Calculated properties

We ran PET-OMAD-S (machine-learned potential) on tetragonal InCu$_{2}$Au [P4/mmm] and found that its shear modulus (Hill average) is 27.48 GPa, its Young's modulus (Hill average) is 76.55 GPa, its elastic constant C11 is 155.9 GPa, its elastic constant C12 is 95.75 GPa, its elastic constant C13 is 111.5 GPa and its elastic constant C33 is 125.3 GPa.